According to r2SCAN+D3(BJ), P substituting for O (next to 1 Ga and 3 In) in GaZnInO4 [R3m] (1 in 16) has a total spin moment per cell of 1 μ_B and a highest spin magnetic moment among all atomic sites of 0.276 μ_B. At the r2SCAN+rVV10 level, a Bi-on-Te substitution (BiTe) (4-fold site) in CsCaYTe3 [Cmcm, orthorhombic] (1 out of 18) shows a calculated largest gap near E_F of 1.037 eV and a calculated E_gap (HOMO-LUMO) of 0.489 eV. At the DFT-PBE level, a 2D form of BiSbSeS2 shows a formation energy per atom of -0.29 eV atom⁻¹. In the lab, CoPd3 (phase not stated) shows an ordered moment of 2 μB (for Co, neutron diffraction). According to DFT-PBE, CoPd3 [Pm-3m] has a N(E) within ~0.4 eV of E_F of 1.411 states/eV per atom, a spin polarization near the Fermi level of -62.72 % and a highest spin magnetic moment among all atomic sites of 2.085 μ_B.